Simulation summary

When a neutral Na antisite on the Sb site in NaBa3SbO6 [R-3c, rhombohedral] (44-atom supercell, elemental reference states) is calculated with optPBE-vdW (remark: doubtful: it includes the strain energy of another functional's geometry), the defect formation energy is 7.5 eV.